First-principles data

| Compound | Symmetry | System | Functional | Result |
|---|---|---|---|---|
| C15 Pt₂Ce | - | Co dopant on a Pt site (Co_{Pt}), 1 in every 16 substituted | LDA | density of states N(E) averaged over approximately E_F ± 0.4 eV 2.899 states/eV per atom; DOS spin polarization near E_F 30.66 %; total spin moment m_s of the cell 3.264 Bohr magnetons; maximum site-projected spin moment 0.459 Bohr magnetons |
| triclinic Bi₅SbSe₂Te₇ | P1 | neutral Bi self-interstitial (Biᵢ), supercell size: 30 atoms, reference: pure elements | PET-OMat-S+D3(BJ) (machine-learned potential) | energy of formation 2.19 eV |
| TaNb2O6 | P42/mnm | (001) surface, 8.7 Å film | optB88-vdW | calculated band gap E_g 0.00 eV |
| Pt6Ni2Al | - | (001) film, about 8 Å thick (on the ordered crystal's own axes), with Rh for the outermost Pt | r²SCAN | density of states N(E) averaged over approximately E_F ± 0.2 eV 1.484 states/eV per atom |